Simulation summary

SiS2 [P3221], at 4.5 GPa by HSE06 -> theoretical smallest direct gap 3.340 eV
Rb2LiAlF6 [P-3m1], -1% biaxial strain in the (11-20) plane by PET-MAD-S 1.6 (machine-learned potential) -> volume 14.3 Å³ per atom